Computed values

- cubic LaAlO3(110)/brownmillerite Ca2Al2O5(010) stack: r2SCAN+rVV10 work of separation (WoS) 3.33 J m⁻², shortest nearest-neighbor distance across the interface 1.74 Å, interfacial dipole shift 0.0294 eV
- hexagonal SrP(10-10)/tetragonal CuGaS2(101) stack: r2SCAN+rVV10 work of separation (WoS) 1.17 J m⁻², shortest nearest-neighbor distance across the interface 2.34 Å, interfacial dipole shift -2.11 eV
- rhombohedral Ni3S2(10-11)/fcc Cu(111) stack, lattice match 2: r2SCAN+rVV10 work of separation (WoS) 1.93 J m⁻², shortest nearest-neighbor distance across the interface 2.25 Å, interfacial contact potential -0.246 eV
- cubic ScS(100)/cubic SrO(100) stack, lattice match 2: r2SCAN+rVV10 (remark: this method failed a lab check: work of separation) work of separation (WoS) 0.604 J m⁻²
- R-3 Mo3Te4(01-12) on Fm-3m Au(110): r2SCAN+rVV10 work of separation (WoS) 1.39 J m⁻², shortest nearest-neighbor distance across the interface 2.71 Å, interfacial contact potential 0.211 eV
- cubic CoSi2(110)/orthorhombic NaAlF4(010) stack: r2SCAN+rVV10 (remark: this method failed a lab check: work of separation) work of separation (WoS) 0.350 J m⁻²
- tetragonal ZnCN2(110)/cubic MgSe(100) stack: r2SCAN+rVV10 work of separation (WoS) 0.532 J m⁻², shortest nearest-neighbor distance across the interface 2.18 Å, interfacial dipole shift 0.560 eV
- CrVO4-type InVO4(010)/rhombohedral YOF(01-12) stack, lattice match 2: r2SCAN+rVV10 work of separation (WoS) 0.980 J m⁻², shortest nearest-neighbor distance across the interface 1.86 Å, interfacial dipole shift 1.25 eV
- 3C-Ag(110)/polar orthorhombic ZrO2(110) stack, lattice match 2: r2SCAN+rVV10 (remark: this method failed a lab check: work of separation) work of separation (WoS) 1.04 J m⁻²
- tetragonal ThOS(001)/cubic BaSnO3(100) stack: r2SCAN+rVV10 work of separation (WoS) 1.05 J m⁻², shortest nearest-neighbor distance across the interface 2.55 Å, interfacial dipole shift 1.12 eV
- D019 Ti3Al(0001)/cubic NiAl(110) stack: r2SCAN+rVV10 work of separation (WoS) 3.82 J m⁻², shortest nearest-neighbor distance across the interface 2.48 Å, interfacial contact potential -0.580 eV
- hexagonal InGaO3(0001)/cubic Ge(111) stack, lattice match 2: r2SCAN+rVV10 work of separation (WoS) 1.52 J m⁻², shortest nearest-neighbor distance across the interface 1.86 Å, interfacial dipole shift -0.865 eV
- P63/mmc LaSeF(10-10) on P21/c HfO2(111): r2SCAN+rVV10 work of separation (WoS) 0.875 J m⁻², shortest nearest-neighbor distance across the interface 2.02 Å, interfacial dipole shift -0.256 eV
- orthorhombic perovskite SrNbO3(010)/tetragonal Sr2Nb5O9(001) stack: r2SCAN+rVV10 work of separation (WoS) 2.81 J m⁻², shortest nearest-neighbor distance across the interface 1.99 Å, interfacial contact potential 1.17 eV
- 3C-Ag(100)/tetragonal CaHI(001) stack, lattice match 2: r2SCAN+rVV10 (remark: this method failed a lab check: work of separation) work of separation (WoS) 0.377 J m⁻²
- L12 ScRh3(110)/tetragonal Pt2Si(112) stack: r2SCAN+rVV10 work of separation (WoS) 4.39 J m⁻², shortest nearest-neighbor distance across the interface 2.33 Å, interfacial contact potential -0.837 eV